* monoclinic Ag1 Al1 O8 S1 Se1 (Cm): r²SCAN (remark: doubtful: the cell and its end members may not have kept one structure) energy of mixing from AgAlSe2O8 and AgAlS2O8 in the C2/m structure 7.951 meV/atom